First-principles data

monoclinic PSeCl in #14 by HSE06+D3 → net magnetic moment 0.00 μB/atom
tetragonal ScZr₂Te in #82 by r2SCAN → net magnetic moment 0.00 μB/atom